DFT results

Compound, Space group, Case, Theory, Average DOS within approximately ±0.2 eV of the Fermi level [states/eV per atom]
CdAuP, P63/mmc, on the lattice of CaAuP, SCAN, 0.291